At the transition-state theory on rev-vdW-DF2//r2SCAN+rVV10 level, the reaction O-H* + RuO4 → O-RuO3(OH)* on α-cristobalite SiO₂(101) slab terminated by single silanols at a coverage of 4.9 nm⁻² (in-plane cell area 1.63 nm², pressure of the gas 10 Pa) (remark: this method missed its lab check on sticking probabilities) shows a kB T² d ln k/dT for the reaction from the adsorbed state at 250 °C of 1.12 eV, a log10(k/s⁻¹) from the adsorbed state at 250 °C of 1.0, a log kb (base 10, backward reaction, s⁻¹) at 250 °C of 11.3 and a log10 of the forward turnover frequency in s⁻¹ at 250 °C, neglecting the reverse reaction of -7.8.

According to transition-state theory on ωB97M-V//r2SCAN+rVV10, the reaction N-H* + MoO2(acac)2 → N-MoO2(acac)* + Hacac (MoO2(acac)2 = bis(acetylacetonato)dioxomolybdenum) at a full inhibitor layer of acetylacetone (enol) (bound by Hacac + NH2* → C5H7O2* + NH3; 3.4 per nm²), less one molecule per cell, on amorphous Si₃N₄ surface with 4.3 NH₂ nm⁻² and 4.3 NH nm⁻² (in-plane cell area 1.16 nm², pressure of the gas 10 Pa) (remark: not checked against measurements; crowded by its periodic images; its edge-sharing tetrahedra may be unusually reactive; one patch of a glass that a learned potential made; the slab has a lower form; with estimated vibrations) has a kB T² d ln k/dT for the reaction from the adsorbed state at 250 °C of 2.14 eV and a log10(k/s⁻¹) from the adsorbed state at 250 °C of -9.0.